Computed values

Calculations on BaGa₂O₄ (barium gallium oxide) (C2) with SevenNet-0 (machine-learned potential) yield a Debye temperature from elastic constants of 330.3 K.
Calculations on K2RbScI6 (R3) (on the lattice of K2RbYI6) with PBEsol yield a wavenumber of the lowest-lying optical phonon at the Brillouin zone centre (negative if imaginary) of 26.36 cm⁻¹.